Calculated properties

TPSS gives BN (F-43m) (-2.4% uniaxial strain along [110]) an average electron effective mass of 0.37 mₑ.
DFT (PBE) gives zinc-blende CdS (F-43m) (at 2 GPa) an average electron effective mass of 0.12 mₑ. In experiments on CdS (phase not stated) at ambient pressure, the electron mass is 0.21 m_e (weighted average over directions).
DFT (PBE) gives rock salt rubidium fluoride (pressure: 2 GPa) an average electron effective mass of 0.46 mₑ.
DFT (PBEsol) gives hexagonal cadmium(II) selenide an average electron effective mass of 0.05 mₑ. As measured, CdSe (P63mc) has an electron mass of 0.13 m_e (at Γ).
DFT (r2SCAN) predicts that rock-salt BaS (Fm-3m) (+0.75% biaxial strain in the (111) plane) has an average electron effective mass of 0.45 mₑ.
r2SCAN+D3(BJ) gives Li8TeS3 (Pm-3m) an average electron effective mass of 0.39 mₑ.
PBEsol+D3(BJ) predicts that GaBPSb (P3m1) (+3% biaxial strain in the (0001) plane) has an average electron effective mass of 0.28 mₑ.
DFT (PBEsol) predicts that GaAlN2 (R3m) (under biaxial strain of +1.6% in the (0001) plane) has an average electron effective mass of 0.21 mₑ.
DFT (PBEsol) predicts that TiSi3C4 (P3m1) has an average electron effective mass of 1.03 mₑ.
DFT (PBEsol) gives NaNCO (R3m) an average electron effective mass of 0.65 mₑ.
GFN1-xTB (tight binding) predicts that cubic boron monoarsenide (pressure: 7.5 GPa) has an average electron effective mass of 0.34 mₑ.
DFT (PBEsol) predicts that NaMgAs (P4/nmm) (+2% (001) biaxial strain, out-of-plane dimension fixed) has an average electron effective mass of 0.10 mₑ.
DFT (LDA) predicts that B3 aluminium arsenide (-1.2% uniaxial strain parallel to [110]) (remark: doubtful) has an average electron effective mass of 0.32 mₑ. Experiment gives unstrained AlAs (F-43m) an electron mass of 0.71 m_e (low temperature).
TASK predicts that Zn2STe (P-4m2) (under biaxial strain of +3.6% in the (001) plane) has an average electron effective mass of 0.22 mₑ.
optB88-vdW gives HgZn2SSe2 (I-4m2) an average electron effective mass of 0.06 mₑ.
PBE+D3(BJ) predicts that zinc blende gallium monophosphide (under biaxial strain of -2.4% in the (001) plane) has an average electron effective mass of 0.31 mₑ. Measurements on GaP (F-43m) find an electron mass of 0.25 m_e (n-type, cyclotron mass, B along [100], pulsed-field cyclotron resonance).